DFT results

With HISS, we obtain for a (100)-oriented surface of sodium aurate (NaAuO₂) (space group Cmcm) (9.0 Å slab) a theoretical Eg (direct) of 3.930 eV.
Calculations on an iron-for-cobalt substitution in SrCo₂Al₉ (space group P6/mmm) (1 in every 4 substituted) with HSE yield a density of electronic states g(E) within roughly 0.4 eV on either side of the Fermi level of 0.198 states/eV per atom.